First-principles data

crystal & symmetry & system & functional & remark & result \\
\hline
ordered In$_{0.75}$Ga$_{0.25}$Sb(010) & Cm & 11.6 Å thick layer & r²SCAN & doubtful: it includes the strain energy of another functional's geometry & E$_{surf}$ 0.4 J/m^2 \\
CaPd5 & P6/mmm & Sr substituting for Ca, under +1.6% of biaxial strain in the (0001) plane, 1 in 6 & MACE-MPA-0 (machine-learned potential) & - & energy of substitution 0.0 eV \\